First-principles data

a-InGaZnO<sub>4</sub> (cooling rate 3 K/ps), In atom (bonded to 7 O; 3.68 Å from the defect) at interstitial H (charge -1; as H on metal; nearest metals Zn at 1.8 Å, Zn at 2.0 Å, Ga at 2.0 Å, Ga at 2.8 Å and Zn at 3.1 Å) | r²SCAN (remark: not checked against measurements; a learned potential made the glass; usually not the lowest form at this charge; without the cell's charged background, about 0.2 eV higher per unit of positive charge; with the core hole its sign may differ) | initial-state contribution to the In 1s binding energy shift from the average over In atoms in the defect-free film: 0.18 eV | change in the atom's initial-state In 1s binding energy on introducing the defect: -0.02 eV